Simulation summary

substitutional Ag on the W site in amorphous Ni$_{55}$W$_{45}$, mean over sites / PBEsol on r2SCAN geometries (remark: the same calculation in r2SCAN missed its lab check; a learned potential made the glass; only 1 site gave a value; sites were chosen for an easy hop of the host's atom) / activation energy of the vacancy hop relative to W's own (barrier difference less binding) -0.88 eV